First-principles data

crystal; space group; functional; atomic volume [Å^3/atom]
AgC2SeSO6F6; P1, no. 1; HSE06+D3(BJ); 14.6
ordered Ta0.5Nb0.5N; Cmc2_1, no. 36; MS0; 10.7
Pt6InSi; P4/mmm, no. 123; HSE06; 15.2
ScBN2; P2/m, no. 10; PET-OMat-S (machine-learned potential); 10.5